Calculated properties

PET-OMAD-S (machine-learned potential) run on Ir2CuAl4 in R-3m finished: ΔEf = -0.7 eV atom⁻¹
PET-OMat-S (machine-learned potential) run on SrCaIr2Fe2Si4 in C222, at the lattice parameters of SrCaIr2Fe2Ge4 (remark: without LO-TO splitting) finished: highest optical phonon frequency at Γ = 429 cm⁻¹
r2SCAN+D3(BJ)-ATM run on Al4CO4 in Cmc21 finished: static εr = 6
r2SCAN run on BaMg2O3 in Immm, at a pressure of 4 GPa (remark: without LO-TO splitting) finished: highest optical phonon frequency at Γ = 561 cm⁻¹